Computed values

A chlorine-for-bromine substitution (site 2 of 2) in RbK₂SbBr₆ [R3, rhombohedral] (1 of 18 replaced) was studied in DFT-LDA (remark: doubtful: it includes the strain energy of another functional's geometry), where its substitutional energy equals -0.15 eV. Within SevenNet-0 (machine-learned potential), a neutral Al-on-Ni antisite (next to 8 Al, 5 Ni and 1 Ru) in Ru2CoNi3Al6 [P4mm] (48-atom cell, from the pure elements) is found to have an E_form of 1.22 eV. An aluminum-for-germanium substitution in scandium cobalt gallium germanide Sc₃CoGa₃Ge₂ [P31m, trigonal] (1 of 6 replaced) was studied in HSE (remark: doubtful: it includes the strain energy of another functional's geometry), where its substitutional energy equals 0.67 eV. Within r2SCAN+rVV10, the (101̄0) surface plane of Sc-Pd-Ni compound Sc₄PdNi₃ [R3̄m, rhombohedral] (slab thickness = 3.9 Å) is found to have an E_vac − E_F of 2.92 eV. Within DFT-LDA, a gallium-for-titanium substitution in ZrTiSe₃Te [P3m1, trigonal] (1 of 4 replaced) (remark: doubtful: it includes the strain energy of another functional's geometry) is found to have a substitutional energy of 2.40 eV. WNiRu3 [Cm] was studied in r²SCAN, where its volume equals 13.5 Å³ per atom. Within HSE, Y₈SiSe₃S₄ [R3̄m, rhombohedral] is found to have a density of states within about 0.4 eV of the Fermi energy of 0.314 states/eV per atom. An arsenic-for-sulfur substitution in Cs₂SeS₂ [Cmc2₁, orthorhombic] (1 of 12 replaced) was studied in mBEEF, where its net spin magnetization integrated over the cell equals 1.002 μB and its max. atomic spin moment m_s equals 0.310 μB.